DFT results

diamond cubic Si [Fd-3m], As on Si's site next to Pt on Si's site, net spin 0 μB at charge +1 and 1 μB at charge 0 | HSE06 (remark: from an extrapolated curve; such barriers missed their lab check, and real ones can be far lower) | ΔE_b for electron capture, q = +1 (classical, from potential energy curves along the configuration coordinate): 0.39 eV | classical hole capture barrier at charge 0 from the configuration coordinate diagram: 0.45 eV
4H-SiC [P63mc], Al on Si's site next to Al on Si's site, on the hexagonal site of Si and the hexagonal site of Si, net spin 1 μB at charge -1 and 0 μB at charge -2 | DD-r²SCAN (remark: the pair isn't bound at some charges; from an extrapolated curve; such barriers missed their lab check, and real ones can be far lower) | classical hole capture barrier at charge -2 from the configuration coordinate diagram: 0.56 eV
ordered Hf0.5Zr0.5O2 [#7], N-for-O substitution, O site, CN = 2 Hf + 1 Zr, ⟨d⟩ = 2.11 Å, M = 1 μB (q = 0) and 0 μB (q = -1), metastable geometry for q = -1 | HISS (remark: one charge is never the lowest (negative U); the host also self-traps holes; such barriers missed their lab check, and real ones can be far lower) | classical hole capture barrier at charge -1 from the configuration coordinate diagram: 0.53 eV | Marcus hole-capture barrier, q = -1: 0.50 eV
gallium arsenide, As vacancy neighboring H at an interstitial site, overall spin moment 0 μB when the defect charge is +2, 1 μB when it is +1, metastable arrangement when it is +1 | HSE06 (remark: one charge is never the lowest (negative U); one vibration describes it poorly; such barriers missed their lab check, and real ones can be far lower) | ΔE_b for electron capture, q = +2 (classical, from potential energy curves along the configuration coordinate): 0.14 eV | non-radiative electron-capture barrier by Marcus theory, starting from charge state +2: 0.00 eV | classical hole capture barrier at charge +1 from the configuration coordinate diagram: 0.04 eV | Marcus hole-capture barrier, q = +1: 0.05 eV
β-gallium oxide, vanadium-for-Ga substitution, 4-fold O-coordinated Ga site, mean distance 1.84 Å, total magnetic moment 0 μB for q = +2 and 1 μB for q = +1, metastable configuration for q = +1 | r²SCAN (remark: from an extrapolated curve; such barriers missed their lab check, and real ones can be far lower) | ΔE_b for electron capture, q = +2 (classical, from potential energy curves along the configuration coordinate): 0.03 eV
monoclinic HfO2 [P21/c], vacancy of O next to interstitial H, on the O site with 3 Hf neighbours at a mean 2.08 Å, net spin 0 μB at charge +3 and 1 μB at charge +2 | r²SCAN (remark: one charge is never the lowest (negative U); the pair isn't bound at some charges; the host also self-traps holes; such barriers missed their lab check, and real ones can be far lower) | classical hole capture barrier at charge +2 from the configuration coordinate diagram: 0.57 eV | Marcus hole-capture barrier, q = +2: 0.50 eV
wurtzite GaN [P63mc], P on N's site next to a vacancy of N, net spin 0 μB at charge +3 and 1 μB at charge +2 | r²SCAN (remark: one charge is never the lowest (negative U); one charge would lose its carrier to a band; such barriers missed their lab check, and real ones can be far lower) | ΔE_b for electron capture, q = +3 (classical, from potential energy curves along the configuration coordinate): 0.82 eV | non-radiative electron-capture barrier by Marcus theory, starting from charge state +3: 0.90 eV | classical hole capture barrier at charge +2 from the configuration coordinate diagram: 0.25 eV | Marcus hole-capture barrier, q = +2: 0.25 eV
alpha-quartz germanium dioxide [#152], B-for-Ge substitution, total magnetic moment 1 μB for q = 0 and 0 μB for q = -1 | r²SCAN (remark: one vibration describes it poorly; such barriers missed their lab check, and real ones can be far lower) | ΔE_b for electron capture, q = 0 (classical, from potential energy curves along the configuration coordinate): 0.36 eV